First-principles data

crystal	symmetry	system	functional	result
Ru3NiGa4	R-3m	on the lattice of Ru3PtGa4	r2SCAN	density of states within about 0.2 eV of the Fermi level 0.303 states/eV per atom
CaSn<sub>2</sub>Te<sub>3</sub>	P-3m1, no. 164	ε<sub>biax</sub> = +2% in the (0001) plane, all other strains zero	GLLB-SC	electron effective mass 0.20 m_e